Simulation summary

The neutral arsenic vacancy in BaCuAs (P63/mmc) (24-site supercell) was studied in PBEsol, where its density of states within about 0.4 eV of the Fermi energy equals 0.411 states/eV per atom.
The (10-11) surface plane of In6Al7 (R-3m) (4.8-Å-thick slab) was studied in PBEsol, where its E_vac − EF equals 4.3 eV.